Ba6Te2Se3S (C2/m), at 600 K
functional: r²SCAN+rVV10
a-axis lattice thermal conductivity of a single 100 nm grain: 1.1 W/(m K)
phonon thermal conductivity in the b direction inside one 100 nm grain: 1.3 W/(m K)
grain-interior phonon thermal conductivity parallel to c at 100 nm grain size: 1.2 W/(m K)